First-principles data

Crystal; Symmetry; Case; Functional; Result
α-zinc phosphide; P42/nmc; Bi replacing Zn (site 3 of 3), 1 in 24; HSE; calculated energy gap between occupied and unoccupied states 0.000 eV
cubic InPtTi6; Pm-3; neutral In-on-Ti antisite defect, 32-atom cell; HSE; near-Fermi-level density of states (DOS, window half-width ≈ 0.4 eV) 0.645 states/eV per atom
orthorhombic B4RuU (0 1 0); Cmmm; 4.7 Å film; HSE; workfunction 3.4 eV
orthorhombic LaSn (0 0 1); Cmcm; 8.8 Å film; TM; near-Fermi-level density of states (DOS, window half-width ≈ 0.2 eV) 0.819 states/eV per atom
trigonal MoNb2S8Sn; P3m1; -; r2SCAN+rVV10; "a-axis lattice constant 3.362 angstrom; c lattice constant 24.56 angstrom"
trigonal Nb2Pt3S6Se4; P3m1; Ta replacing Nb (next to 6 S), 1 in 6; LDA; near-Fermi-level density of states (DOS, window half-width ≈ 0.4 eV) 0.310 states/eV per atom
monoclinic As4Ga3In2P; Cm; neutral As monovacancy (site 3 of 4), 30-atom cell; HSE; "calculated maximum gap around the Fermi energy 0.916 eV; calculated energy gap between occupied and unoccupied states 0.000 eV"
tetragonal Cu8O7; I-4m2; neutral Cu monovacancy (3-fold site), 30-atom cell, Cu-rich; PET-OMat-S (machine-learned potential); energy of formation 1.0 eV